DFT results

vacant O site in amorphous Ga$_{2}$O$_{3}$, mean over samples
functional: HSE06 (relaxed in HSE06) + transition-state theory with r2SCAN prefactors
remark: a learned potential made the glass; not checked against measurements
activation energy of the defect's diffusivity (charge +2, 100 to 400 °C): 1.69 eV

amorphous SiO2 with 4.1 OH per nm², reaction O-H* + Ge2H6 → O-GeH2(GeH3)* + H2, 1.45 nm² cell, gas at 10 Pa
functional: transition-state theory on HSE06-D3(BJ)//r2SCAN+rVV10
remark: not checked against measurements; one patch of a glass that a learned potential made; the slab has a lower form
log10 of the rate constant of desorption of the gaseous product in s⁻¹ (250 °C): 12.5

PF adsorbed on CoSi(100) exposing both Co and Si atoms
functional: optB88-vdW//rev-vdW-DF2
remark: the same calculation in rev-vdW-DF2 missed its lab check
formation energy (against HF(g), PH3(g) and H2(g)): -1.13 eV

bare Ir(111), O atom (bonded to H and C, and to Ir of the surface) of intact adsorbed MeOH, coverage 0.98 per nm²
functional: RPBE ΔSCF on r2SCAN+rVV10 geometries
core-level O 1s binding energy (from the Fermi level, calibrated to one measured line): 532.93 eV

bare C54-TiSi2(001), etch step CF4(g) → CF3 (on 1 Si and 1 Ti) + F (on 1 Ti) (CF4 breaking its C-F bond), surface area of 1.57 nm² per cell
functional: rev-vdW-DF2//r2SCAN+rVV10
remark: not checked against measurements; the surface is metastable, as it has a lower form
adsorption energy before reaction (negative if bound): -0.22 eV
reaction energy (from the separated reactants to the product): -2.57 eV

yttrium–gallium co-doped tetragonal ZrO$_{2}$ (P42/nmc), on 3.12% and 3.12% of cation sites respectively, with 1.56% of O sites vacant as compensation, zero pressure, one Zr$_{30}$YGaO$_{63}$ SQS
functional: DFT (LDA)
remark: not checked against measurements
shortest edge of the pseudocubic cell: 5.035 Å
middle edge of the pseudocubic cell: 5.040 Å
longest edge of the pseudocubic cell: 5.098 Å

Si(001) 2×1 surface, H-terminated away from the reaction site, with one Ge atom in the nearest top-layer site of the same kind not bonded to the reaction site, reaction Ge2H6(g) → GeH3* + GeH3* (dissociative adsorption) at the two atoms of one dimer (bare Si and bare Si), A = 2.36 nm² per surface cell
functional: rev-vdW-DF2//r2SCAN+rVV10
remark: not checked against measurements
adsorption energy before reaction (negative if bound): -0.52 eV
reaction energy (from the separated reactants to the product): -2.48 eV

Ti single atom on a free-standing 1H-WS$_{2}$ monolayer with a single O-for-S substitution in the top S layer, binding site reached from above, in-plane periodic sheet, 81 atoms per cell excluding the adatom
functional: HSE06+rVV10 on r2SCAN+rVV10 geometries
highest filled level relative to the vacuum (on the atom's side): -4.64 eV
lowest empty level relative to the vacuum (on the atom's side): -3.58 eV